{"compound": "orthorhombic In3GeO6", "space_group": "Cmc21", "system": "Sn substitutional on In (SnIn) (5-fold site), 1/12 substitution", "method": "PBEsol", "N(E) within ~0.4 eV of E_F [states/eV per atom]": 0.089}
{"compound": "monoclinic Ba2AuS3", "space_group": "C2/m", "system": "Bi substitutional on Au (BiAu), 1/5 substitution", "method": "HSE06", "N(E) within ~0.4 eV of E_F [states/eV per atom]": 0.093}